DFT results

With HSE06-D3(BJ)//r2SCAN+rVV10, we obtain for the etch step (*NH)SiF2(CH3) + HCl(g) → *NH2 + SiClF2(CH3)(g) (HCl breaking the last Si-N back bond) on OH-terminated SiO2(101) (α-cristobalite, single silanols, 4.9 OH nm⁻²) (1.63 nm² surface cell) (remark: r2SCAN+rVV10 missed its lab check on barriers; a higher saddle may lie on the way; the saddle covers only a later part of the step; the saddle covers only part of the step) a backward activation energy E_a,b (adsorbed products as reference) of 0.55 eV.
Calculations on a vacant oxygen site near the boundary between amorphous Al2O3 and the (-201) face of β-phase Ga2O3 (0.7 Å into the amorphous Al2O3 from interface 2, total charge +2, reaction: H in the O vacancy + H on a nearby anion → the vacancy + H2) with r2SCAN meta-GGA (remark: one path at one site in one model; not checked against measurements) yield an energy of the transition state relative to the final state of 0.15 eV.
With r2SCAN meta-GGA, we obtain for near-interface trivalent germanium (two Ge back bonds, one O back bond), HfO2 on Ge(001) (0.4 Å into the Ge from interface 2, the lower (001) face of Ge against HfO2, total charge 0, reaction: Ge-H + H′2 → Ge-H′ + HH′) (remark: one path at one site in one model; an end point may not be fully relaxed; more than one step, with one saddle converged; not checked against measurements) an energy of the transition state relative to the final state of 0.63 eV.
Calculations on the reaction GeH3SiH3(g) → GeH3* + SiH3* (dissociative adsorption) at two bonded surface atoms (bare Ge and bare Ge) on otherwise hydrogen-covered germanium (110) surface (1.36 nm² surface cell) with rev-vdW-DF2//r2SCAN+rVV10 (remark: r2SCAN+rVV10 missed its lab check on barriers; a lower path may exist; other bonds change too; the product isn't quite the equation's) yield a ΔE‡_rev of 0.56 eV.